DFT results

Compound; Symmetry; Functional; Remark; Maximum dynamically screened moment of a d shell in the paramagnetic state [μB]; Largest instantaneous d-electron local moment [μB]
cubic NiSrO3; -; PBEsol+DMFT; -; 0.086; 1.208
antiperovskite ZnCo3C; -; PBEsol+DMFT; -; 0.376; 1.440
Fe3Co2Pd; P4/mmm; PBEsol+DMFT; -; 2.501; 2.745
TlMoOI4; #1; PBEsol+DMFT; not the ground state; 0.916; 1.794